r2SCAN run on Zr5Ge2 (C2/c) finished: density = 6.76 g/cm³, energy above competing phases = 107 meV/atom, cohesive energy = 5.76 eV/atom, states at Fermi level = 0.74 per eV per atom
r2SCAN run on In3Ag4K2 (C2/m) finished: density = 5.37 g/cm³, energy above competing phases = 123 meV/atom, cohesive energy = 2.29 eV/atom, states at Fermi level = 0.38 per eV per atom
r2SCAN run on SrGeTeO6 (P312) finished: density = 5.25 g/cm³, cohesive energy = 4.74 eV/atom
r2SCAN run on TaW3 (Immm) finished: density = 18.62 g/cm³, energy above competing phases = 5 meV/atom, cohesive energy = 8.06 eV/atom, states at Fermi level = 0.34 per eV per atom